Computed values

crystal & space group & case & functional & remark & result & observed \\
\hline
Mn2OTe & No. 156 & - & RPBE & - & DOS within ~0.2 eV of E_F 0.592 states/eV per atom; mean Fermi velocity ⟨v_F⟩ 2.839 10⁵ m/s; spin polarization near the Fermi level -41.91 %; maximum local spin moment 4.282 Bohr magnetons & - \\
SnSi4CGe4 & R3m & at 3 GPa & LDA & doubtful & DOS within ~0.2 eV of E_F 0.131 states/eV per atom & - \\
B3N2Sb & Imm2 & on the lattice of B3N2As & r2SCAN & - & DOS within ~0.2 eV of E_F 0.098 states/eV per atom & - \\
ordered W0.6Mo0.4 & No. 69 & - & PBEsol & - & DOS within ~0.2 eV of E_F 0.536 states/eV per atom & - \\
Zr4C3N & No. 221 & - & PBEsol & - & DOS within ~0.2 eV of E_F 0.205 states/eV per atom & - \\
gamma-TiCu & P4/nmm & -2% uniaxial strain along [001] & LDA (VWN) & - & DOS within ~0.2 eV of E_F 0.612 states/eV per atom; mean Fermi velocity ⟨v_F⟩ 3.634 10⁵ m/s & - \\
ScRuZn2 & No. 225 & - & r2SCAN & - & DOS within ~0.2 eV of E_F 1.000 states/eV per atom; mean Fermi velocity ⟨v_F⟩ 3.639 10⁵ m/s & - \\
Ni5Pd3 & No. 139 & - & PBEsol & - & DOS within ~0.2 eV of E_F 1.689 states/eV per atom; spin polarization near the Fermi level -79.06 %; maximum local spin moment 0.814 Bohr magnetons & - \\
Hf2Cd & No. 139 & - & r2SCAN & - & DOS within ~0.2 eV of E_F 0.613 states/eV per atom; mean Fermi velocity ⟨v_F⟩ 3.419 10⁵ m/s & - \\
FeI2 (iron(II) iodide) & - & ultrathin sheet, -2.4% biaxial strain in its plane & PW91 & - & DOS within ~0.2 eV of E_F 0.986 states/eV per atom; spin polarization near the Fermi level -98.59 %; maximum local spin moment 3.292 Bohr magnetons; energy relative to the unstrained structure 8.204 meV/atom; average in-plane stress σ_2D (+ tensile, − compressive) -1.144 N/m & - \\
IrCu2Al6 & I4/mmm & at 3 GPa & PW91 & - & DOS within ~0.2 eV of E_F 0.339 states/eV per atom & - \\
Co2Ni2Cu & No. 160 & -0.75% biaxial strain in the (0001) plane & LDA & - & DOS within ~0.2 eV of E_F 1.017 states/eV per atom; spin polarization near the Fermi level -67.18 %; maximum local spin moment 1.613 Bohr magnetons; energy relative to the unstrained structure 2.331 meV/atom & - \\
Mn3Co3Sn2 & No. 38 & -3% biaxial strain in the (001) plane & PBEsol & - & DOS within ~0.2 eV of E_F 1.234 states/eV per atom; spin polarization near the Fermi level -32.59 %; maximum local spin moment 2.188 Bohr magnetons & - \\
Ag3Cu3Sn2 & Pmm2 & - & revPBE & - & DOS within ~0.2 eV of E_F 0.282 states/eV per atom & - \\
Fe2PtCo & No. 47 & - & PW91 & - & DOS within ~0.2 eV of E_F 0.989 states/eV per atom; mean Fermi velocity ⟨v_F⟩ 3.136 10⁵ m/s; spin polarization near the Fermi level -65.90 %; maximum local spin moment 2.736 Bohr magnetons & - \\
WBiI & No. 187 & - & r2SCAN+rVV10 & - & DOS within ~0.2 eV of E_F 0.933 states/eV per atom & - \\
Mn2Pd3Ni3 & No. 99 & - & LDA & - & DOS within ~0.2 eV of E_F 1.134 states/eV per atom; spin polarization near the Fermi level 4.04 %; maximum local spin moment 3.415 Bohr magnetons & - \\
Li2ScTaRh4 & No. 166 & - & rSCAN & - & DOS within ~0.2 eV of E_F 0.437 states/eV per atom & - \\
CuGe4Se2Te3 & No. 8 & - & PBEsol & - & DOS within ~0.2 eV of E_F 0.374 states/eV per atom & - \\
LaPt5 & No. 191 & -3% biaxial strain in the (0001) plane & PW91 & doubtful & DOS within ~0.2 eV of E_F 0.612 states/eV per atom & - \\
V2O3 (vanadium sesquioxide) & No. 166 & at 8 GPa & PBEsol & - & DOS within ~0.2 eV of E_F 0.333 states/eV per atom & - \\
rhombohedral LaFeO3 & R-3c & spins ferromagnetic & PBE & - & DOS within ~0.2 eV of E_F 0.550 states/eV per atom; spin polarization near the Fermi level -52.13 %; maximum local spin moment 2.993 Bohr magnetons & LaFeO3 (Pnma): ordered moment 4.6 μB (for Fe) \\
Zn4ZrP2Sb2 & No. 123 & on the lattice of Zn4ZrP2As2 & LDA & - & DOS within ~0.2 eV of E_F 0.226 states/eV per atom & - \\
Nb4CN3 & No. 221 & on the lattice of Hf4CN3 & PBE & - & DOS within ~0.2 eV of E_F 0.543 states/eV per atom; Hill shear modulus 114.8 GPa; E_VRH 290.8 GPa; C11 401.9 GPa; C12 110.4 GPa; C44 97.79 GPa & - \\